Cd<sub>3</sub>ZnSeTe<sub>3</sub> (space group Pmm2), Sb<sub>Cd</sub> (next to 1 Se and 3 Te), on 1 of 12 sublattice sites
functional: DFT-LDA
remark: doubtful: it includes the strain energy of another functional's geometry
substitution energy: 2.19 eV

Sr<sub>2</sub>Pd<sub>2</sub>In<sub>3</sub> (space group C2/m)
functional: DFT (PBEsol)
bulk modulus B<sub>0</sub>: 57 GPa

LaAuZn2 (space group Cmcm), (001) surface, 13.5 Å film
functional: BLYP
near-Fermi-level density of states (DOS, window half-width ≈ 0.2 eV): 0.736 states/eV per atom

Ti<sub>6</sub>MoCu(100) slab (space group I4/mmm), 10.7-Å-thick slab
functional: hybrid DFT (HSE06)
theoretical E<sub>g</sub>: 0.00 eV